Calculated properties

| crystal | space group | method | G [GPa] | Young's modulus E [GPa] |
|---|---|---|---|---|
| AlNbO3 | Pca21 | r²SCAN | 74 | 192 |
| MoTc2Si | P4/mmm, #123 | GGA-PBEsol | 97 | 262 |
| InCr(BO3)2 | R-3, #148 | r²SCAN+U | 96 | 248 |
| LaScSiO | P4/nmm, #129 | r²SCAN | 31 | 81 |
| Ge3P4 | P-43m, #215 | r²SCAN | 48 | 116 |
| Zr4N3Cl2 | P-3m1, #164 | r²SCAN+D4 | 33 | 87 |
| Tl2Pb2VO5 | P21/m, #11 | r²SCAN+U | 10 | 27 |
| AgBe3AlO5 | R3m, #160 | r²SCAN | 97 | 252 |